We ran PBE+D3(BJ) on SnHfS2Se2 in No. 12 and found that its ΔHf is -0.91 eV/atom.

We ran DFT-PBE on Al2Ga2AsSb3 in No. 8 (remark: doubtful: it includes the strain energy of another functional's geometry) and found that its ΔHf is -0.20 eV/atom.

We ran PET-OMAD-S (machine-learned potential) on SnMg2SiN4 in No. 82 and found that its ΔHf is -0.84 eV/atom.

When B20 NiSi in No. 198 is calculated with DFT (r2SCAN), the ΔHf is -0.37 eV/atom. When NiSi (Pnma) is measured, the formation enthalpy is -85.772 kJ/mol.